First-principles data

HfAs2 (hafnium arsenide) (space group Pnma, No. 62), structure optimized with r2SCAN, axes chosen so that c > a > b; LAK + Boltzmann transport with a constant relaxation time (remark: the same calculation in r2SCAN missed its lab check on Hall coefficients for a constant mean free path; a component's sign depends on the scattering that is assumed; so anisotropic that a polycrystal's value can lie far from the mean); ordinary low-field Hall coefficient R_H for B ∥ a at 295 K (negative for electrons) 77.9 ×10⁻¹⁰ m³/C; ordinary low-field Hall coefficient R_H for B ∥ b at 295 K (negative for electrons) -3.26 ×10⁻¹⁰ m³/C; low-field ordinary Hall coefficient R_H at 295 K for B ∥ c 37.3 ×10⁻¹⁰ m³/C; direction-averaged initial slope dρ_H/dB of the ordinary Hall resistivity at 295 K (negative if electron-like) 37.3 ×10⁻¹⁰ m³/C
YAgSi (space group P-62m), r2SCAN structure; LAK + Boltzmann transport with a constant relaxation time (remark: the same calculation in r2SCAN missed its lab check on Hall coefficients for a constant mean free path; so anisotropic that a polycrystal's value can lie far from the mean); ordinary low-field Hall coefficient R_H for B ∥ a at 295 K (negative for electrons) -46.2 ×10⁻¹⁰ m³/C; low-field ordinary Hall coefficient R_H at 295 K for B ∥ c 80.5 ×10⁻¹⁰ m³/C; direction-averaged initial slope dρ_H/dB of the ordinary Hall resistivity at 295 K (negative if electron-like) -3.95 ×10⁻¹⁰ m³/C
OsO2 (space group Pa-3), r2SCAN structure; LAK + Boltzmann transport with a constant relaxation time (remark: the same calculation in r2SCAN missed its lab check on Hall coefficients for a constant mean free path); normal Hall coefficient at 295 K (low field, negative for n-type conduction) 2.20 ×10⁻¹⁰ m³/C
Ti5CuSb3 (space group P63/mcm), r2SCAN structure; LAK + Boltzmann transport with a constant relaxation time (remark: the same calculation in r2SCAN missed its lab check on Hall coefficients for a constant mean free path; so anisotropic that a polycrystal's value can lie far from the mean); ordinary low-field Hall coefficient R_H for B ∥ a at 295 K (negative for electrons) 6.96 ×10⁻¹⁰ m³/C; low-field ordinary Hall coefficient R_H at 295 K for B ∥ c -17.1 ×10⁻¹⁰ m³/C; direction-averaged initial slope dρ_H/dB of the ordinary Hall resistivity at 295 K (negative if electron-like) -1.07 ×10⁻¹⁰ m³/C
La2Zn5Sn intermetallic (space group Cmcm, No. 63), crystal structure from r2SCAN, cell edges a, c, b in order of increasing length; HSE06 + Boltzmann transport with a constant mean free path (remark: the same calculation in r2SCAN missed its lab check; the mean Hall coefficient's sign depends on the scattering that is assumed; so anisotropic that a polycrystal's value can lie far from the mean); ordinary low-field Hall coefficient R_H for B ∥ a at 295 K (negative for electrons) -3.79 ×10⁻¹⁰ m³/C; ordinary low-field Hall coefficient R_H for B ∥ b at 295 K (negative for electrons) 2.73 ×10⁻¹⁰ m³/C; low-field ordinary Hall coefficient R_H at 295 K for B ∥ c 1.32 ×10⁻¹⁰ m³/C; direction-averaged initial slope dρ_H/dB of the ordinary Hall resistivity at 295 K (negative if electron-like) 0.090 ×10⁻¹⁰ m³/C
Cs7O (cesium oxide) (space group P-6m2, No. 187), cell and coordinates from the r²SCAN meta-GGA; LAK + Boltzmann transport with a constant relaxation time (remark: the same calculation in r2SCAN missed its lab check on Hall coefficients for a constant mean free path); ordinary low-field Hall coefficient R_H for B ∥ a at 295 K (negative for electrons) -28.6 ×10⁻¹⁰ m³/C; low-field ordinary Hall coefficient R_H at 295 K for B ∥ c -9.96 ×10⁻¹⁰ m³/C; direction-averaged initial slope dρ_H/dB of the ordinary Hall resistivity at 295 K (negative if electron-like) -22.4 ×10⁻¹⁰ m³/C
BaPdSn3 (space group I4mm), r2SCAN structure; HSE06 + Boltzmann transport with a constant relaxation time (remark: the same calculation in r2SCAN missed its lab check on Hall coefficients for a constant mean free path; a component's sign depends on the scattering that is assumed); ordinary low-field Hall coefficient R_H for B ∥ a at 295 K (negative for electrons) 2.83 ×10⁻¹⁰ m³/C; low-field ordinary Hall coefficient R_H at 295 K for B ∥ c 5.76 ×10⁻¹⁰ m³/C; direction-averaged initial slope dρ_H/dB of the ordinary Hall resistivity at 295 K (negative if electron-like) 3.81 ×10⁻¹⁰ m³/C
1T-TiSe2, cell and coordinates from the r²SCAN meta-GGA; r2SCAN with spin–orbit coupling + Boltzmann transport with a constant mean free path (remark: the same calculation in r2SCAN missed its lab check; without dispersion, so weakly bound layers or chains may lie too far apart; it has a gap, or nearly one, in some functional, so may be no metal; the lattice has imaginary phonons at 295 K in one or more functionals; the mean Hall coefficient's sign depends on the scattering that is assumed; so anisotropic that a polycrystal's value can lie far from the mean); ordinary low-field Hall coefficient R_H for B ∥ a at 295 K (negative for electrons) -114 ×10⁻¹⁰ m³/C; low-field ordinary Hall coefficient R_H at 295 K for B ∥ c 31.0 ×10⁻¹⁰ m³/C; direction-averaged initial slope dρ_H/dB of the ordinary Hall resistivity at 295 K (negative if electron-like) -65.8 ×10⁻¹⁰ m³/C